Computed values

With r²SCAN+rVV10, we obtain for Ta_2 on the (101) surface of α-cristobalite SiO2 bearing 4.9 F atoms per nm² (remark: this method missed its lab check; reactions weren't searched for, so a lower one may exist) a relative energy of the surface-bond-cleaving geometry versus the lowest-lying intact geometry of -3.14 eV.
Calculations on a 6-atom Pd cluster on CH3-terminated Si(111), with one CH3 per top-layer Si atom with r²SCAN+rVV10 (remark: this method missed its lab check; reactions weren't searched for, so a lower one may exist) yield a relative energy of the surface-bond-cleaving geometry versus the lowest-lying intact geometry of -0.97 eV.